Formula & Case & Method & Remark & Thermodynamic charge-state transition energy (-1/-2) measured from the valence band top of 4H-SiC [eV] \\
\hline
a Si vacancy with 2 N in place of 2 C beside it near the interface of SiO2 on the polar faces of 4H-SiC & 3.2 Å into the 4H-SiC from interface 1, the Si face, (0001), of 4H-SiC against SiO2 & r²SCAN & one site in one model; the same calculation in HSE06 missed its lab check & 1.84 \\